crystal & case & functional & remark & result \\
\hline
Ru(CO)3 adsorbed on Ru(0001) precovered with 12.6 O per nm² & 1.59 nm² cell & rev-vdW-DF2 & this method missed its lab check on clean surfaces & formation energy (reference phases: Ru(s), CH$_4$(g), H$_2$O(g), H$_2$(g)) 5.42 eV \\
N on O's site in amorphous In-Ga oxide (In:Ga = 1:2) & at an O site originally bonded to Ga at 1.87 Å, Ga at 1.88 Å, Ga at 2.04 Å, Fermi level at the conduction band minimum, against ½N2 and ½O2 & DFT-HSE06 & a learned potential made the glass; not checked against measurements, and a related check on crystals missed; a single hole may be bound too weakly; one site in one model & energy required to form the defect in charge state 0 4.37 eV \\
SiBrCl adsorbate on the silicon-terminated (111) face of TiSi$_2$ in the C54 structure & - & r2SCAN+rVV10//rev-vdW-DF2 & the same calculation in rev-vdW-DF2 missed its lab check; some starts fell apart, so it may be short-lived & formation energy relative to HCl(g), SiH$_4$(g), HBr(g) and H$_2$(g) -2.17 eV \\
Mo(HN(CH3)2)(N(CH3)2)N adsorbed on Mo/N-terminated β-Mo2N(001) & - & optB88-vdW//rev-vdW-DF2 & the same calculation in rev-vdW-DF2 missed its lab check & formation energy (reference phases: Mo(s), CH$_4$(g), NH$_3$(g), H$_2$(g)) 1.59 eV \\